At the r2SCAN meta-GGA level, the (311) surface of Cr [Im-3m] (8.9 Å film) shows a vacuum work function of 4.05 eV. When Cr (Im-3m) is measured, the work function is 4.6 eV (clean surface).